| Crystal | Case | Method | Formed Mg-O bond length in the final state (FS) [angstrom] |
|---|---|---|---|
| hydroxylated MgO(111) with 13.1 bridging OH per nm² | reaction OH* + MeSO3H → O3SMe* + H2O (surface group's replacement), slab model with a 0.91 nm² lateral cell | r2SCAN+rVV10 | 2.23 |